## TiSn3S4Se4, two-dimensional crystal
GGA-PBE results
remark: doubtful
electron affinity χ: 5.86 eV

## WMoS2Te2, two-dimensional crystal, biaxially strained in plane by +1%
SCAN results
electron affinity χ: 4.06 eV

## In3Al2GaSe6, sheet, +2.25% uniaxial strain along a shortest lattice vector
r²SCAN results
remark: doubtful
electron affinity χ: 4.50 eV

## WMoS2Se2, two-dimensional crystal
GGA-PBEsol results
remark: doubtful
electron affinity χ: 3.77 eV

## NiI2, two-dimensional crystal
GGA-PBEsol results
remark: not the ground state
electron affinity χ: 4.88 eV

## BiSb3Se3Te3, sheet, +1.2% biaxial strain in its plane
GGA-PBEsol results
remark: doubtful
electron affinity χ: 4.58 eV

## BiIn2SbTe6, two-dimensional crystal, uniaxial Δa/a_0 = +1%, with a the shortest lattice vector
HSEsol results
remark: doubtful
electron affinity χ: 5.28 eV

## BiSb3Te6, sheet
LAK results
electron affinity χ: 3.97 eV

## Ti3SeS5, two-dimensional crystal
MS2 results
electron affinity χ: 5.60 eV

## MoS2, two-dimensional crystal, biaxially strained in plane by +0.8%
HSE06@PBE results
electron affinity χ: 3.86 eV

## GeBi2STe3, sheet, +3% uniaxial strain in its plane, at right angles to a shortest lattice vector
HSE results
remark: doubtful: the run may have ended in a false, metastable or unconverged electronic or spin state
electron affinity χ: 5.29 eV

## ordered Mo0.5W0.5Te2, two-dimensional crystal
HSE06@PBE results
electron affinity χ: 3.19 eV

## ordered GaSe0.5S0.5, two-dimensional crystal, uniaxial Δa/a_0 = +1%, with a the shortest lattice vector
revTPSS results
remark: doubtful
electron affinity χ: 3.87 eV

## ordered InTe0.5Se0.5, two-dimensional crystal
GGA-PBEsol results
remark: doubtful
electron affinity χ: 4.15 eV

## SnScSbTe4, two-dimensional crystal
revTPSS results
remark: doubtful
electron affinity χ: 5.02 eV

## ordered ZrS1.5Se0.5, two-dimensional crystal
r²SCAN results
electron affinity χ: 5.74 eV

## HfZrSe4, sheet, +3% uniaxial strain along a shortest lattice vector
GGA-PBE results
electron affinity χ: 5.17 eV

## ordered Cd0.5Zn0.5Cl2, two-dimensional crystal, biaxially strained in plane by +1%
GGA-PBE results
electron affinity χ: 3.99 eV

## ordered Sb2Se1.5Te1.5, two-dimensional crystal, biaxially strained in plane by -1.5%
rSCAN results
electron affinity χ: 4.67 eV

## BiSbTe3, two-dimensional crystal, biaxially strained in plane by -0.75%
PBE+D3 results
electron affinity χ: 3.56 eV

## HfSeTe, sheet, +4.8% biaxial strain in its plane
HSE03 results
remark: doubtful
electron affinity χ: 4.61 eV

## CdSn3O4, two-dimensional crystal
r²SCAN results
remark: doubtful
electron affinity χ: 3.76 eV

## CrCl3, two-dimensional crystal
HSE03 results
electron affinity χ: 4.68 eV

## Sc2SeTe2, two-dimensional crystal, uniaxial strain of -2.4% in the sheet plane, transverse to the shortest primitive vector
HSE results
remark: doubtful
electron affinity χ: 4.44 eV

## In4N3Cl3, two-dimensional crystal
LDA results
remark: doubtful
electron affinity χ: 4.80 eV

## VSeTe, two-dimensional crystal, uniaxial Δa/a_0 = +1%, with a the shortest lattice vector
GGA-PBE results
electron affinity χ: 5.03 eV

## HfNBr, two-dimensional crystal, biaxially strained in plane by +2%
GGA-PBEsol results
electron affinity χ: 4.39 eV

## SnSSe, sheet, +1.5% uniaxial strain in its plane, at right angles to a shortest lattice vector
rev-vdW-DF2 results
electron affinity χ: 5.64 eV

## WS2, two-dimensional crystal, biaxially strained in plane by +0.75%
HSE results
electron affinity χ: 3.73 eV

## MoSSe, two-dimensional crystal
GGA-PBE results
remark: doubtful
electron affinity χ: 3.71 eV

## ordered In0.75Ga0.25Te, two-dimensional crystal, in the unit cell of In3GaSe4
HSE06@PBE results
remark: doubtful
electron affinity χ: 3.62 eV

## WMoS4, sheet
LDA results
electron affinity χ: 4.45 eV